clean Si(001)-(2×1), reaction SiH2Cl2(g) → SiHCl2* + H* (dissociative adsorption) at the two atoms of one dimer (bare Si and bare Si), 2.36 nm² simulation cell by transition-state theory on rev-vdW-DF2//r²SCAN+rVV10 (remark: r2SCAN+rVV10 missed its lab check on barriers) → log10 of the rate coefficient in s⁻¹ for crossing the barrier out of the adsorbed state at 800 °C 11.2, log10 of the rate coefficient in s⁻¹ for crossing the barrier out of the adsorbed state at 1000 °C 11.3
amorphous SiO$_2$ with a surface Si-CH$_3$ density of 4.1 nm⁻², etch step (*O)3Si(CH3) + HF(g) + H2O(g) → (*O)2SiF(CH3) + *OH + H2O(g) (HF breaking the Si-O back bond, with H2O as the proton's relay), reaction site: Si, initial bonds to O: 1.62, 1.64 and 1.67 Å, to C: 1.85 Å, bond broken: 1.62 Å, cell area: 1.45 nm² by transition-state theory on rev-vdW-DF2//r²SCAN+rVV10 (remark: r2SCAN+rVV10 missed its lab check on barriers; may include the release of crowding strain; one patch of a glass that a learned potential made; one site of one small amorphous model) → common logarithm of the rate coefficient in s⁻¹ for crossing the barrier from the adsorbed state at 25 °C -2.9, common logarithm of the rate coefficient in s⁻¹ for crossing the barrier from the adsorbed state at 250 °C 2.9, common logarithm of the rate coefficient in s⁻¹ for crossing the barrier from the adsorbed state at 600 °C 5.9
H-terminated Si(001)-(2×1), reaction Si2H6(g) + H* → Si2H5* + H2(g) (exchange with a surface group; the molecule's Si atom gives one of its own H atoms to the leaving group, and takes the surface's) at a surface Ge atom next to Ge, 2.36 nm² simulation cell by transition-state theory on rev-vdW-DF2//r²SCAN+rVV10 (remark: not checked against measurements) → log10 of the rate coefficient in s⁻¹ for crossing the barrier out of the adsorbed state at 800 °C 4.4